* Sr6Te5Se (C2/m): DFT (r2SCAN) energy of formation -2.1 eV per atom
* KAgZn3O4 (Cm): MACE-MPA-0 (machine-learned potential) energy of formation -1.3 eV per atom
* Pb2Cd2S3Se (R-3m): DFT (r2SCAN) energy of formation -0.7 eV per atom
* Mg2CoAg (P4/mmm): DFT (LDA) energy of formation 0.0 eV per atom
* Sr2InBiO6 (C2/m): hybrid DFT (HSE06) (remark: doubtful: it includes the strain energy of another functional's geometry) energy of formation -2.0 eV per atom
* AgGaGeSeS3 (P1): DFT-PBEsol energy of formation -0.4 eV per atom
* CsSnS3 (P-1): rev-vdW-DF2 (remark: doubtful: it includes the strain energy of another functional's geometry) energy of formation -0.8 eV per atom
* ordered Ti0.5Zr0.5B2 (P6/mmm): DFT-PBEsol energy of formation -1.1 eV per atom
* Sr3CaPt4Ga2 (C2): BEEF-vdW energy of formation -0.9 eV per atom
* CsVOBr3Cl (P1): DFT-PBEsol energy of formation -1.5 eV per atom
* HgCd3SeTe3 (P3m1): DFT-PBEsol energy of formation -0.4 eV per atom
* IrPtGeSi (Pmn2_1): DFT-PBEsol energy of formation -0.6 eV per atom
* Sc4AgAl3 (I4/mmm): hybrid DFT (HSE06) energy of formation -0.5 eV per atom
* Zr4PdAg3 (P4/mmm): DFT-PBEsol energy of formation -0.2 eV per atom
* Al5PAs4 (I-4m2): DFT (r2SCAN) energy of formation -0.7 eV per atom
* K2MgGeSe4 (I-42m): vdW-DF2 energy of formation -1.1 eV per atom